Relaxed structures from a DFT study of a vacancy of O at the 180° domain wall on (010) in polar orthorhombic (Pca21) HfO2

They can include metastable forms and reference structures, such as a clean host or a free molecule. Learned potentials proposed many of the starting structures, and made any amorphous part.

The defect with the wall at one place (Hf72O143, charge +2), relaxed in r2SCAN+rVV10:
215
Lattice="5.1112 5.1266 0 -5.1112 5.1266 0 -0.0006 -0.0001 44.4468" pbc="T T T"
O -1.23 1.491 -0.002
O -3.787 6.179 0.003
O 1.324 6.179 0.003
O -1.229 6.618 -0.002
Hf 0.102 2.481 1.2
Hf -2.449 5.197 1.202
Hf 2.662 5.197 1.202
Hf 0.103 7.608 1.2
O -0.701 0.717 2.179
O -0.701 5.844 2.179
O -3.255 6.97 2.176
O 1.857 6.97 2.176
O -0.849 3.323 2.756
O -3.406 4.365 2.757
O 1.706 4.365 2.757
O -0.849 8.45 2.756
Hf -2.573 2.718 3.816
Hf 2.538 2.718 3.816
Hf -0.017 4.971 3.818
Hf -0.017 10.098 3.818
O -1.281 1.362 4.748
O -3.837 6.331 4.748
O 1.274 6.331 4.748
O -1.281 6.488 4.748
O 1.279 3.78 5.161
O -1.278 3.912 5.161
O 3.834 3.912 5.161
O 1.279 8.907 5.161
Hf -0.004 2.401 6.092
Hf -2.559 5.294 6.091
Hf 2.552 5.294 6.091
Hf -0.004 7.528 6.092
O 1.846 1.895 7.058
O -0.711 5.802 7.058
O 4.401 5.802 7.058
O 1.846 7.022 7.058
O -0.699 3.234 7.784
O -3.256 4.466 7.784
O 1.855 4.466 7.784
O -0.699 8.361 7.784
Hf -2.553 2.734 8.726
Hf 2.558 2.734 8.726
Hf 0.003 4.968 8.727
Hf 0.003 10.094 8.727
O -1.279 1.357 9.69
O -3.835 6.347 9.69
O 1.276 6.347 9.69
O -1.279 6.484 9.69
O 1.28 3.759 10.085
O -1.276 3.946 10.085
O 3.835 3.946 10.085
O 1.28 8.885 10.085
Hf -0.025 2.421 11.009
Hf -2.58 5.287 11.007
Hf 2.531 5.287 11.007
Hf -0.025 7.547 11.009
O 1.613 1.747 12.143
O -0.944 5.963 12.142
O 4.168 5.962 12.142
O 1.613 6.873 12.143
O -0.715 3.34 12.63
O -3.273 4.37 12.627
O 1.839 4.37 12.627
O -0.715 8.466 12.63
Hf -2.425 2.639 13.602
Hf -4.976 5.081 13.6
Hf 0.136 5.081 13.6
Hf -2.425 7.765 13.603
O 1.366 3.636 14.828
O -1.191 4.093 14.823
O 3.92 4.093 14.823
O 1.367 8.763 14.828
O -1.276 1.43 14.879
O -3.832 6.299 14.873
O 1.279 6.299 14.873
O -1.277 6.556 14.882
Hf -0.016 2.678 15.976
Hf -2.569 5.057 15.978
Hf 2.542 5.057 15.978
Hf -0.016 7.805 15.979
O -1.791 3.289 17.009
O -4.353 4.454 17.007
O 0.761 4.453 17.008
O -1.794 8.414 17.009
O 3.345 5.864 17.65
O 0.793 1.879 17.65
O -1.769 5.859 17.656
O 0.789 7.008 17.653
Hf 0.021 0.186 18.604
Hf 0.019 5.303 18.607
Hf -2.538 7.563 18.605
Hf 2.577 7.567 18.607
O 1.295 3.797 19.595
O -1.254 3.942 19.602
O 3.852 3.944 19.591
O 1.301 8.938 19.593
O -1.293 1.382 20.013
O -3.854 6.373 20.03
O 1.261 6.372 20.017
O -1.297 6.507 20.023
Hf 0 2.753 20.896
Hf -2.555 4.997 20.888
Hf 2.555 4.993 20.874
Hf -0.003 7.894 20.868
O -1.858 3.274 21.903
O 3.258 3.275 21.919
O -4.423 4.486 21.909
O 0.692 4.484 21.894
O 3.212 5.809 22.615
O 0.644 7.077 22.626
O 0.644 1.946 22.693
O -1.933 5.819 22.655
Hf -0.049 0.198 23.536
Hf -0.038 5.356 23.503
Hf 2.482 7.545 23.498
Hf -2.592 7.573 23.54
O 1.239 3.858 24.498
O -1.304 3.953 24.482
O 1.254 8.96 24.524
O 3.798 3.953 24.557
O -1.375 1.391 24.888
O 1.216 6.34 24.942
O -1.326 6.544 24.94
O 1.193 1.309 25.091
Hf -0.135 2.821 25.681
Hf -2.579 5.018 25.839
Hf 2.537 4.982 25.837
Hf 0.005 7.882 25.839
O -1.823 3.32 26.845
O -4.341 4.511 26.882
O 0.828 4.123 26.981
O -1.703 8.485 26.954
O 3.461 5.937 27.422
O -1.848 5.893 27.5
O 0.765 6.894 27.458
Hf 4.973 5.094 28.547
Hf -0.037 5.242 28.503
Hf 2.528 7.506 28.503
Hf -2.472 7.569 28.572
O -1.359 3.917 29.414
O 1.191 8.786 29.449
O 1.217 3.689 29.458
O 3.75 3.883 29.529
O -3.912 6.307 29.487
O 1.227 6.263 29.815
O 3.772 6.43 29.84
O -1.316 6.461 29.86
Hf -0.085 2.698 30.805
Hf -2.638 4.945 30.81
Hf 2.466 4.943 30.891
Hf -0.027 7.785 30.877
O -1.919 3.225 31.716
O 0.63 4.422 31.748
O 0.642 9.58 31.696
O -1.877 8.338 31.769
O 0.78 1.805 32.346
O -1.828 5.779 32.429
O 3.284 5.808 32.462
O 0.755 6.957 32.463
Hf 0.002 0.139 33.467
Hf -0.002 5.26 33.491
Hf -2.548 7.486 33.471
Hf 2.568 7.505 33.489
O 1.26 3.745 34.325
O -1.296 3.884 34.338
O 3.822 3.886 34.337
O 1.258 8.887 34.322
O -1.255 1.314 34.775
O -3.83 6.328 34.753
O 1.297 6.333 34.785
O -1.266 6.436 34.775
Hf 0.001 2.709 35.749
Hf -2.564 4.936 35.749
Hf 2.559 4.931 35.743
Hf -0.001 7.837 35.744
O -1.873 3.195 36.64
O -4.426 4.451 36.64
O 0.686 4.452 36.64
O -1.87 8.318 36.644
O 0.724 1.865 37.381
O -1.84 5.775 37.385
O 3.274 5.778 37.382
O 0.712 7 37.389
Hf 0.022 0.143 38.385
Hf 0.023 5.271 38.382
Hf -2.532 7.504 38.386
Hf 2.576 7.504 38.383
O 1.287 3.759 39.266
O -1.27 3.89 39.266
O 3.842 3.891 39.268
O 1.287 8.887 39.268
O -1.244 1.332 39.69
O -3.801 6.319 39.692
O 1.312 6.319 39.692
O -1.243 6.457 39.693
Hf 0.034 2.701 40.655
Hf -2.52 4.953 40.657
Hf 2.59 4.953 40.658
Hf 0.035 7.827 40.656
O -1.74 3.265 41.643
O -4.297 4.39 41.643
O 0.814 4.39 41.643
O -1.74 8.391 41.643
O 0.744 1.849 42.275
O -1.814 5.807 42.278
O 3.298 5.808 42.277
O 0.744 6.975 42.276
Hf -0.035 0.072 43.284
Hf -0.035 5.199 43.284
Hf -2.594 7.592 43.284
Hf 2.517 7.592 43.284
O 1.288 3.721 44.427
O -1.267 3.949 44.433
O 3.844 3.949 44.433
O 1.288 8.848 44.427

The defect with the wall at one place (Hf72O143, charge +2), relaxed in r2SCAN+rVV10:
215
Lattice="5.1112 5.1266 0 -5.1112 5.1266 0 -0.0006 -0.0001 44.4468" pbc="T T T"
O 1.208 3.67 0.073
O -1.349 3.975 0.062
O 3.762 3.975 0.064
O 1.207 8.798 0.07
Hf -0.087 2.436 1.131
Hf -2.643 5.204 1.132
Hf 2.467 5.205 1.134
Hf -0.084 7.563 1.134
O 1.68 1.822 2.18
O -0.867 5.808 2.176
O 4.246 5.805 2.172
O 1.693 6.958 2.169
O -0.878 3.242 2.813
O -3.43 4.391 2.818
O 1.679 4.391 2.818
O -0.875 8.372 2.816
Hf -2.665 2.687 3.76
Hf 2.445 2.686 3.755
Hf -0.114 4.944 3.76
Hf -0.102 10.077 3.754
O 1.173 1.177 4.784
O 1.158 6.308 4.752
O -1.402 6.454 4.762
O 3.72 6.45 4.762
O 1.211 3.728 5.187
O -1.351 3.892 5.173
O 3.767 3.891 5.171
O 1.212 8.868 5.189
Hf -0.098 2.361 6.048
Hf 2.466 5.248 6.028
Hf -0.103 7.506 6.031
Hf -2.648 5.254 6.051
O -0.83 5.81 7.073
O 4.282 5.781 7.104
O 1.697 6.941 7.074
O 1.676 1.791 7.191
O -0.768 3.212 7.755
O -3.288 4.439 7.823
O 1.834 4.41 7.777
O -0.728 8.352 7.806
Hf -2.609 2.651 8.64
Hf 0.008 4.944 8.625
Hf 2.557 2.689 8.714
Hf 0 10.069 8.703
O -1.321 1.33 9.668
O 1.247 6.257 9.716
O -1.296 6.43 9.69
O -1.268 3.881 9.999
O -3.834 6.303 10.028
O 1.268 3.684 10.08
O 3.845 3.912 10.116
O 1.294 8.784 10.079
Hf -0.157 2.433 10.944
Hf -2.491 5.097 10.966
Hf 2.523 5.239 11.014
Hf -0.041 7.502 11.015
O 4.346 5.885 12.027
O -0.969 5.929 12.105
O 1.733 6.897 12.068
O -0.885 3.345 12.584
O 1.691 4.136 12.561
O -3.368 4.513 12.65
O -0.773 8.438 12.69
Hf -2.606 2.753 13.679
Hf -0.028 4.98 13.679
Hf -0.024 10.141 13.68
Hf 2.646 2.822 13.845
O -3.797 6.437 14.437
O -1.278 1.412 14.588
O 1.292 6.341 14.585
O -1.228 6.513 14.64
O -1.282 3.95 14.972
O 1.276 3.861 15.036
O 1.262 8.961 15.006
O 3.819 3.947 15.05
Hf -0.002 2.442 15.975
Hf -2.547 5.325 15.98
Hf 2.554 5.358 16.014
Hf 0.035 7.539 16.019
O 1.882 1.949 16.83
O -0.65 0.685 16.866
O -0.685 5.802 16.907
O 1.882 7.081 16.896
O -0.723 3.266 17.614
O -3.265 4.491 17.625
O 1.845 4.49 17.642
O -0.718 8.392 17.631
Hf 2.526 2.758 18.622
Hf -0.03 4.984 18.645
Hf -0.03 10.116 18.63
Hf -2.583 2.773 18.652
O -1.294 1.367 19.486
O -3.848 6.383 19.479
O 1.26 6.383 19.492
O -1.297 6.495 19.497
O 1.239 3.815 19.942
O -1.318 3.922 19.945
O 3.788 3.921 19.936
O 1.234 8.957 19.944
Hf -0.028 2.416 20.899
Hf -2.587 5.33 20.9
Hf 2.526 5.32 20.896
Hf -0.032 7.547 20.897
O 1.838 1.934 21.804
O -0.714 5.805 21.803
O 4.4 5.801 21.798
O 1.843 7.063 21.799
O -0.736 3.253 22.549
O 1.819 4.484 22.549
O -0.74 8.381 22.549
O -3.291 4.484 22.55
Hf -2.603 2.751 23.536
Hf 2.508 2.752 23.539
Hf -0.048 4.984 23.536
Hf -0.048 10.11 23.536
O -1.316 1.366 24.428
O -3.871 6.366 24.429
O 1.24 6.366 24.428
O -1.317 6.494 24.429
O 1.219 3.796 24.853
O -1.336 3.937 24.853
O 3.775 3.937 24.853
O 1.218 8.922 24.852
Hf -0.064 2.427 25.807
Hf -2.619 5.301 25.809
Hf 2.492 5.302 25.81
Hf -0.064 7.554 25.808
O 1.702 1.857 26.809
O -0.851 5.871 26.809
O 4.26 5.871 26.809
O 1.703 6.984 26.809
O -0.768 3.281 27.434
O -3.321 4.446 27.436
O 1.79 4.447 27.436
O -0.768 8.407 27.435
Hf -2.539 2.662 28.435
Hf 2.572 2.662 28.435
Hf 0.013 5.057 28.435
Hf 0.013 10.184 28.435
O -1.321 1.405 29.593
O 1.213 3.638 29.604
O -1.34 4.074 29.609
O 3.771 4.074 29.609
O -3.877 6.307 29.599
O 1.234 6.307 29.599
O -1.321 6.532 29.593
O 1.213 8.764 29.604
Hf -0.126 2.65 30.797
Hf -2.685 5.056 30.798
Hf 2.426 5.056 30.798
Hf -0.126 7.776 30.797
O -1.886 3.279 31.781
O 3.225 3.279 31.781
O 0.672 4.418 31.783
O 0.672 9.544 31.783
O 0.795 1.816 32.375
O -1.759 5.879 32.375
O 3.352 5.879 32.375
O 0.795 6.943 32.375
Hf -0.023 0.156 33.418
Hf -0.023 5.283 33.418
Hf -2.578 7.537 33.416
Hf 2.533 7.537 33.416
O 1.242 3.767 34.359
O -1.312 3.923 34.359
O 3.799 3.923 34.359
O 1.242 8.893 34.359
O -1.322 1.351 34.77
O -3.877 6.339 34.77
O 1.234 6.339 34.77
O -1.322 6.477 34.77
Hf -0.037 2.725 35.694
Hf -2.592 4.962 35.693
Hf 2.519 4.962 35.693
Hf -0.037 7.851 35.694
O -1.872 3.244 36.68
O -4.426 4.441 36.68
O 0.685 4.441 36.681
O -1.872 8.37 36.68
O 0.653 1.887 37.388
O -1.902 5.795 37.388
O 3.21 5.795 37.388
O 0.653 7.013 37.388
Hf -0.063 0.154 38.327
Hf -0.063 5.28 38.327
Hf -2.618 7.526 38.326
Hf 2.493 7.526 38.326
O 1.211 3.756 39.33
O -1.343 3.92 39.33
O 3.768 3.92 39.329
O 1.212 8.883 39.329
O -1.332 1.393 39.677
O -3.887 6.283 39.677
O 1.224 6.283 39.677
O -1.333 6.52 39.678
Hf -0.028 2.693 40.631
Hf -2.586 4.979 40.629
Hf 2.526 4.978 40.628
Hf -0.028 7.821 40.63
O -1.524 3.486 41.855
O -4.078 4.182 41.855
O 1.034 4.182 41.856
O -1.523 8.613 41.855
O 0.705 1.692 42.178
O -1.849 5.977 42.176
O 3.263 5.977 42.174
O 0.705 6.818 42.177
Hf 2.326 2.52 43.183
Hf -0.235 5.139 43.178
Hf 4.876 5.138 43.179
Hf 2.326 7.646 43.181
O -1.471 1.496 44.415
O -4.023 6.15 44.412
O 1.086 6.149 44.412
O -1.471 6.623 44.418

The defect with the wall at one place (Hf72O143, charge +2), relaxed in r2SCAN+rVV10:
215
Lattice="5.1112 5.1266 0 -5.1112 5.1266 0 -0.0006 -0.0001 44.4468" pbc="T T T"
O 1.271 3.73 -0.004
O -1.284 3.955 0.003
O 3.827 3.955 0.003
O -3.855 6.188 -0.003
O 1.256 6.188 -0.003
O 1.271 8.857 -0.004
Hf 0.052 2.483 1.167
Hf -2.5 5.21 1.167
Hf 2.611 5.21 1.167
Hf 0.052 7.609 1.167
O 1.822 1.866 2.166
O -0.736 5.836 2.168
O 4.375 5.836 2.167
O 1.822 6.992 2.165
O -0.827 3.3 2.784
O -3.384 4.403 2.784
O 1.727 4.403 2.784
O -0.827 8.427 2.784
Hf -2.589 2.725 3.791
Hf 2.522 2.725 3.791
Hf -0.033 4.979 3.793
Hf -0.033 10.106 3.793
O -1.307 1.365 4.75
O -3.863 6.344 4.751
O 1.248 6.343 4.751
O -1.307 6.491 4.751
O 1.268 3.784 5.166
O -1.288 3.925 5.166
O 3.823 3.924 5.166
O 1.268 8.911 5.166
Hf -0.024 2.412 6.068
Hf -2.58 5.3 6.067
Hf 2.532 5.299 6.067
Hf -0.024 7.539 6.068
O 1.805 1.886 7.077
O -0.752 5.828 7.076
O 4.36 5.827 7.075
O 1.806 7.013 7.074
O -0.703 3.247 7.781
O -3.26 4.47 7.781
O 1.852 4.47 7.782
O -0.702 8.373 7.782
Hf -2.545 2.737 8.698
Hf 2.567 2.737 8.7
Hf 0.012 4.982 8.7
Hf 0.012 10.109 8.7
O -1.271 1.38 9.722
O -3.826 6.342 9.729
O 1.284 6.344 9.722
O -1.27 6.507 9.728
O 1.286 3.739 10.071
O -1.271 3.984 10.067
O 3.841 3.984 10.07
O 1.287 8.866 10.07
Hf -0.027 2.442 11.005
Hf -2.578 5.282 11.006
Hf 2.531 5.285 11.002
Hf -0.024 7.572 11.007
O 1.441 1.635 12.267
O -1.112 6.1 12.265
O 4.003 6.094 12.254
O 1.451 6.764 12.252
O -0.76 3.453 12.557
O -3.313 4.286 12.564
O 1.802 4.282 12.563
O -0.75 8.579 12.567
Hf -2.376 2.618 13.548
Hf -4.924 5.131 13.547
Hf 0.184 5.114 13.546
Hf -2.371 7.743 13.544
O 1.417 3.615 14.803
O -1.129 4.117 14.806
O 3.971 4.121 14.801
O 1.423 8.76 14.806
O -1.304 1.481 14.913
O -3.871 6.264 14.943
O 1.248 6.274 14.908
O -1.315 6.606 14.933
Hf 2.571 5.055 15.944
Hf 0.012 7.837 15.942
Hf 0.021 2.687 15.971
Hf -2.531 5.053 15.963
O -1.733 3.325 17.022
O -4.298 4.44 17.037
O 0.816 4.434 17.014
O -1.729 8.454 17.048
O 3.365 5.877 17.609
O 0.787 7.006 17.623
O 0.783 1.893 17.713
O -1.793 5.879 17.669
Hf 2.54 7.573 18.546
Hf 0.008 0.182 18.594
Hf 0.022 5.326 18.558
Hf -2.533 7.602 18.601
O 1.286 3.829 19.614
O -1.249 3.977 19.59
O 1.305 8.933 19.616
O 3.845 3.989 19.668
O -1.349 1.421 19.93
O 1.252 6.317 19.988
O -1.293 6.574 20.001
O 1.212 1.279 20.165
Hf -0.099 2.801 20.783
Hf -2.531 5.028 20.914
Hf 2.576 5.003 20.924
Hf 0.057 7.873 20.916
O -1.73 3.371 21.965
O -4.238 4.469 21.99
O 0.944 4.047 22.116
O -1.57 8.547 22.094
O 3.577 6.008 22.446
O 0.866 6.827 22.49
O -1.789 5.943 22.553
Hf 4.981 5.063 23.597
Hf -0.024 5.226 23.568
Hf 2.555 7.513 23.574
Hf -2.475 7.595 23.634
O -1.356 3.933 24.509
O -3.904 6.284 24.534
O 1.194 8.756 24.536
O 1.214 3.671 24.578
O 3.741 3.896 24.627
O 1.221 6.245 24.882
O 3.768 6.429 24.909
O -1.321 6.475 24.925
Hf -0.097 2.689 25.892
Hf -2.644 4.955 25.88
Hf 2.459 4.943 25.976
Hf -0.032 7.777 25.955
O -1.92 3.23 26.802
O 0.632 4.412 26.847
O 0.645 9.574 26.778
O -1.868 8.344 26.865
O 0.791 1.795 27.421
O -1.821 5.782 27.504
O 3.295 5.815 27.541
O 0.764 6.949 27.539
Hf 0 0.136 28.542
Hf -2.55 7.484 28.549
Hf -0.006 5.259 28.57
Hf 2.566 7.505 28.565
O 1.259 3.743 29.412
O -1.298 3.883 29.423
O 3.82 3.885 29.424
O 1.255 8.884 29.405
O -3.837 6.326 29.836
O -1.26 1.311 29.859
O 1.291 6.334 29.87
O -1.273 6.434 29.86
Hf -0.005 2.708 30.825
Hf -2.571 4.933 30.825
Hf 2.553 4.928 30.819
Hf -0.007 7.838 30.82
O -1.886 3.19 31.719
O -4.438 4.454 31.72
O 0.673 4.454 31.719
O -1.882 8.313 31.724
O 0.712 1.869 32.469
O -1.853 5.768 32.473
O 3.261 5.771 32.47
O 0.698 7.004 32.478
Hf 0.017 0.148 33.463
Hf 0.018 5.275 33.46
Hf -2.537 7.497 33.464
Hf 2.571 7.497 33.461
O 1.286 3.769 34.332
O -1.271 3.878 34.331
O 3.841 3.879 34.333
O 1.286 8.897 34.333
O -1.254 1.311 34.783
O -3.811 6.338 34.785
O 1.301 6.337 34.785
O -1.254 6.436 34.785
Hf 0.013 2.716 35.719
Hf -2.542 4.935 35.72
Hf 2.569 4.935 35.721
Hf 0.014 7.843 35.72
O -1.86 3.199 36.643
O -4.416 4.454 36.644
O 0.695 4.454 36.643
O -1.86 8.326 36.644
O 0.701 1.884 37.392
O -1.856 5.772 37.393
O 3.256 5.773 37.392
O 0.701 7.01 37.393
Hf 0.012 0.151 38.358
Hf 0.011 5.277 38.358
Hf -2.545 7.508 38.359
Hf 2.567 7.508 38.359
O 1.284 3.768 39.272
O -1.273 3.893 39.272
O 3.838 3.893 39.271
O 1.284 8.894 39.272
O -1.262 1.341 39.693
O -3.818 6.321 39.693
O 1.293 6.321 39.693
O -1.262 6.467 39.693
Hf 0.024 2.707 40.629
Hf -2.531 4.958 40.631
Hf 2.58 4.958 40.631
Hf 0.024 7.834 40.629
O -1.722 3.294 41.665
O -4.28 4.372 41.665
O 0.832 4.372 41.665
O -1.722 8.421 41.665
O 0.709 1.845 42.267
O -1.849 5.823 42.27
O 3.262 5.823 42.27
O 0.709 6.971 42.267
Hf 2.468 2.477 43.251
Hf -0.084 5.2 43.252
Hf 5.028 5.2 43.252
Hf 2.468 7.604 43.251
O -1.298 1.497 44.438
O -1.298 6.624 44.438

The defect with the wall at one place (Hf72O143, charge +2), relaxed in r2SCAN+rVV10:
215
Lattice="5.1112 5.1266 0 -5.1112 5.1266 0 -0.0006 -0.0001 44.4468" pbc="T T T"
O -1.305 1.508 0
O 1.25 3.742 0
O -1.305 3.966 0
O 3.806 3.966 0
O -3.861 6.2 0
O 1.25 6.2 0
O -1.305 6.635 0
O 1.25 8.868 0
Hf 0.042 2.491 1.183
Hf -2.514 5.217 1.183
Hf 2.597 5.217 1.183
Hf 0.042 7.618 1.183
O 1.807 1.868 2.174
O -0.749 5.841 2.175
O 4.362 5.841 2.174
O 1.807 6.995 2.174
O -0.857 3.308 2.787
O -3.413 4.4 2.786
O 1.698 4.4 2.787
O -0.857 8.435 2.787
Hf -2.612 2.728 3.808
Hf 2.499 2.728 3.808
Hf -0.057 4.98 3.808
Hf -0.057 10.107 3.808
O -1.328 1.364 4.756
O -3.884 6.345 4.756
O 1.227 6.345 4.756
O -1.328 6.49 4.756
O 1.242 3.79 5.176
O -1.313 3.919 5.176
O 3.798 3.919 5.176
O 1.242 8.917 5.176
Hf -0.045 2.408 6.084
Hf -2.6 5.302 6.083
Hf 2.511 5.301 6.083
Hf -0.044 7.534 6.083
O 1.817 1.906 7.062
O -0.739 5.804 7.063
O 4.374 5.803 7.061
O 1.818 7.033 7.061
O -0.725 3.228 7.806
O -3.281 4.481 7.806
O 1.831 4.481 7.807
O -0.725 8.355 7.807
Hf -2.596 2.744 8.723
Hf 2.516 2.744 8.724
Hf -0.039 4.966 8.724
Hf -0.04 10.092 8.724
O 1.229 1.24 9.677
O -1.329 1.343 9.673
O 1.226 6.366 9.675
O -1.329 6.471 9.678
O 1.247 3.793 10.122
O -1.31 3.917 10.118
O 3.803 3.914 10.121
O 1.248 8.923 10.121
Hf -0.049 2.404 10.986
Hf -2.601 5.305 10.988
Hf 2.51 5.304 10.991
Hf -0.043 7.533 10.992
O 1.781 1.881 12.019
O -0.763 5.826 12.008
O 4.357 5.815 12.002
O 1.805 7.021 11.998
O -0.709 3.237 12.717
O -3.26 4.482 12.733
O 1.855 4.474 12.728
O -0.696 8.362 12.734
Hf -2.556 2.743 13.626
Hf 2.556 2.73 13.628
Hf -0.006 4.966 13.625
Hf 0.009 10.108 13.627
O -1.286 1.372 14.628
O 1.257 6.353 14.627
O -3.836 6.334 14.704
O -1.298 6.485 14.652
O 1.282 3.732 15.014
O -1.275 3.969 15.016
O 3.841 3.962 15.013
O 1.294 8.871 15.041
Hf -0.031 2.411 15.946
Hf 2.527 5.282 15.894
Hf -0.04 7.559 15.904
Hf -2.579 5.269 15.965
O 4.069 6.016 17.097
O 1.48 6.771 17.113
O -1.068 6.096 17.166
O 1.452 1.65 17.288
O -0.773 3.432 17.496
O 1.847 4.291 17.504
O -0.667 8.577 17.543
O -3.265 4.338 17.596
Hf -2.44 2.588 18.436
Hf -4.952 5.13 18.544
Hf 0.186 5.058 18.453
Hf -2.298 7.779 18.472
O -1.196 1.461 19.595
O 1.377 6.148 19.73
O 1.453 3.536 19.782
O -1.062 4.039 19.802
O 3.994 4.074 19.837
O -1.221 6.556 19.776
O 1.445 8.648 19.816
O -3.886 6.132 20.163
Hf -0.05 2.563 20.857
Hf 0.071 7.673 20.944
Hf -2.437 4.969 20.961
Hf 2.575 5.02 20.972
O 4.044 6.116 22.082
O -1.333 3.501 22.207
O 1.254 3.839 22.226
O -3.858 4.109 22.224
O 1.252 6.497 22.227
O -1.271 8.627 22.243
O -1.542 6.114 22.372
Hf -0.069 5.022 23.48
Hf 4.944 4.968 23.489
Hf 2.439 7.669 23.506
Hf -2.554 7.687 23.592
O -3.832 6.133 24.289
O 3.572 4.035 24.647
O -1.487 4.072 24.613
O 1.065 8.648 24.631
O -1.384 1.425 24.678
O 1.055 3.536 24.669
O 1.13 6.149 24.724
O -1.408 6.584 24.857
Hf -2.764 5.126 25.905
Hf -0.307 2.654 25.978
Hf 2.321 5.051 25.995
Hf -0.164 7.717 26.01
O 0.653 9.472 26.848
O -1.944 3.442 26.903
O 3.273 3.422 26.95
O 0.653 4.297 26.943
O 1.042 1.655 27.172
O 3.561 6.086 27.291
O 1.012 6.779 27.346
O -1.578 6.004 27.36
Hf -0.026 0.143 28.487
Hf -2.575 7.535 28.506
Hf 2.543 7.556 28.548
Hf -0.023 5.282 28.557
O 1.223 3.734 29.434
O -1.336 3.957 29.436
O 3.78 3.965 29.431
O 1.211 8.873 29.407
O -1.307 1.355 29.8
O -3.881 6.334 29.751
O 1.249 6.353 29.826
O -1.319 6.495 29.825
Hf -0.051 2.729 30.821
Hf -2.615 4.979 30.822
Hf 2.511 4.964 30.823
Hf -0.05 7.869 30.822
O -1.912 3.232 31.715
O 3.212 3.234 31.731
O -4.459 4.481 31.716
O 0.648 4.473 31.721
O 0.719 1.88 32.432
O -1.856 5.812 32.449
O 3.264 5.822 32.443
O 0.696 7.021 32.453
Hf -0.007 0.177 33.46
Hf -0.008 5.303 33.457
Hf -2.56 7.529 33.462
Hf 2.546 7.531 33.457
O 1.256 3.792 34.327
O -1.3 3.912 34.327
O 3.813 3.914 34.331
O 1.256 8.922 34.328
O -1.279 1.343 34.771
O -3.837 6.365 34.773
O 1.277 6.364 34.774
O -1.279 6.468 34.776
Hf -0.014 2.743 35.724
Hf -2.569 4.964 35.724
Hf 2.542 4.964 35.724
Hf -0.013 7.869 35.724
O -1.884 3.227 36.641
O -4.439 4.48 36.642
O 0.672 4.48 36.641
O -1.884 8.353 36.642
O 0.684 1.905 37.386
O -1.872 5.801 37.387
O 3.241 5.802 37.386
O 0.684 7.032 37.387
Hf -0.009 0.174 38.364
Hf -0.01 5.3 38.364
Hf -2.565 7.533 38.364
Hf 2.546 7.533 38.364
O 1.259 3.789 39.271
O -1.296 3.917 39.271
O 3.815 3.918 39.271
O 1.26 8.916 39.271
O -1.282 1.362 39.692
O -3.838 6.345 39.692
O 1.274 6.345 39.692
O -1.282 6.489 39.692
Hf 0.002 2.728 40.639
Hf -2.553 4.979 40.639
Hf 2.558 4.979 40.639
Hf 0.002 7.854 40.639
O -1.755 3.307 41.66
O -4.311 4.4 41.66
O 0.8 4.4 41.66
O -1.755 8.433 41.66
O 0.692 1.868 42.274
O -1.864 5.839 42.274
O 3.248 5.839 42.274
O 0.692 6.995 42.274
Hf 2.459 2.491 43.265
Hf -0.097 5.217 43.265
Hf 5.014 5.217 43.265
Hf 2.459 7.618 43.264
